First-principles data

HSE06 hybrid DFT run on P-gold(I) bromide finished: computed band-gap energy = 2.5 eV
r2SCAN meta-GGA run on monoclinic W9O25Cl4 (Pc) finished: net magnetic moment μ = 0.0 μB/atom